Computed values

RuO2 (P42/mnm), (101) surface, ending in O over Ru; DFT (r2SCAN); surface energy 1.60 J/m2
rhombohedral In₃ZnRh₃ (R3̄m), (011̄2) surface, outermost layer half a plane of RhZnIn, subsurface Rh₂In₂; DFT (r2SCAN); surface energy 1.30 J/m2
Ba2HfS4 (I4/mmm), (101) surface, ending in half a plane of S over Ba; r²SCAN+rVV10; surface energy 0.73 J/m2
tetragonal Os₄PrB₄ (P4₂/n), (100) surface, outermost layer half a plane of Pr, subsurface Os; DFT (r2SCAN); surface energy 2.46 J/m2
tetragonal Sn₄MnTe₅ (I4), (100) surface, outermost layer Te, subsurface Sn; r²SCAN+rVV10; surface energy 0.43 J/m2
hexagonal Li₈SiO₆ (P6₃cm), (101̄0) surface, outermost layer Li, subsurface LiO; DFT (r2SCAN); surface energy 0.88 J/m2
monoclinic AgHfO₅P (C2/c), (110) surface, outermost layer Ag (out of AgP), subsurface O, P (out of AgP) and O; DFT (r2SCAN); surface energy 0.91 J/m2
monoclinic Bi₂OS₂ (C2/m), (100) surface, outermost layer S, subsurface Bi; r²SCAN+rVV10; surface energy 0.25 J/m2
NaCl-type GdTe, (110) surface, outermost layer half a plane of GdTe, subsurface GdTe; r²SCAN+rVV10; surface energy 1.05 J/m2
δ-Ni₃Ta, (001) surface, outermost layer 2 Ni, subsurface Ni; DFT (r2SCAN); surface energy 2.43 J/m2
monoclinic SnCdCu₂Te₃S (Cm), (010) surface, outermost layer half a plane of Te, subsurface Cu; r²SCAN+rVV10; surface energy 0.57 J/m2
Cu2BeGeS4 (I-42m), (001) surface, ending in half a plane of Cu over 2 S; DFT (r2SCAN); surface energy 0.65 J/m2
t-ZrO₂, (101) surface, outermost layer O, subsurface O and 2 Zr; DFT (r2SCAN); surface energy 1.24 J/m2; vs observed: ZrO2 (tetragonal, P42/nmc): mean surface energy 0.9 J/m² (powder, nanostructure, surface enthalpy, nanocrystalline, area from XRD crystallite size, oxide melt solution calorimetry)
Ca3Zn2Sn4 (C2/m), (001) surface, ending in ZnSn over Ca; DFT (r2SCAN); surface energy 0.76 J/m2
clinopyroxene MgGeO3 (C2/c), (001) surface, ending in O over 2 O; DFT (r2SCAN); surface energy 1.43 J/m2
orthorhombic MoO₃ (Cmcm), (010) surface, outermost layer 2 O, subsurface Mo; DFT (r2SCAN); surface energy 0.39 J/m2
triclinic MnPO₄F (P1̄), (100) surface, outermost layer half a plane of Mn, subsurface F; r²SCAN+U; surface energy 0.82 J/m2
monoclinic NaH₃Se₂O₆ (P2₁/c), (101̄) surface, outermost layer H (out of HO), subsurface O, O (out of HO), O, NaHSe₂, O and HO; DFT (r2SCAN); surface energy 0.26 J/m2
Sc2CuAl (P4/mmm), (100) surface, ending in half a plane of CuAl over 2 Sc; DFT (r2SCAN); surface energy 1.64 J/m2
MgNb2S4 (Pnnm), (130) surface, ending in S over S and 2 Nb; DFT (r2SCAN); surface energy 1.08 J/m2
orthorhombic Ho₂SrS₄ (Pnma), (100) surface, outermost layer Sr, subsurface S; DFT (r2SCAN); surface energy 0.67 J/m2
9M-IrBaO₃, (010) surface, outermost layer half a plane of O, subsurface BaIrO; DFT (r2SCAN); surface energy 0.96 J/m2
orthorhombic CaCN₂ (Pnma), (010) surface, outermost layer CaCN₂, subsurface CaCN₂; DFT (r2SCAN); surface energy 0.76 J/m2
orthorhombic BeZnTe₂ (Pmn2₁), (110) surface, outermost layer BeZnTe2, subsurface BeZnTe2; r²SCAN+rVV10; surface energy 0.42 J/m2
trigonal SbTe (P3̄m1), (0001) surface, outermost layer Te, subsurface Sb, Te, Sb, Te and Sb; r²SCAN+rVV10; surface energy 0.16 J/m2
BaMgAu2Zn2 (P-3m1), (10-10) surface, ending in AuZn over BaMg; DFT (r2SCAN); surface energy 0.98 J/m2
rhombohedral CdCN₂ (R3̄m), (112̄0) surface, outermost layer CdCN₂, subsurface CdCN₂; DFT (r2SCAN); surface energy 0.57 J/m2
CuAlTe2 (I-42d), (110) surface, ending in CuAlTe2 over CuAlTe2; r²SCAN+rVV10; surface energy 0.52 J/m2
B2 MgAg (Pm-3m), (111) surface, ending in half a plane of Ag over Mg; DFT (r2SCAN); surface energy 1.08 J/m2
orthorhombic WNa₅O₄N (Cmc2₁), (110) surface, outermost layer half a plane of Na, subsurface N, O, half a plane of Na and NaWO; DFT (r2SCAN); surface energy 0.71 J/m2
CaRh3B2 (P6/mmm), (10-10) surface, ending in half a plane of CaRh over B; DFT (r2SCAN); surface energy 2.06 J/m2
orthorhombic In₄AuEu (Cmcm), (001) surface, outermost layer half a plane of EuAuIn, subsurface In; DFT (r2SCAN); surface energy 0.74 J/m2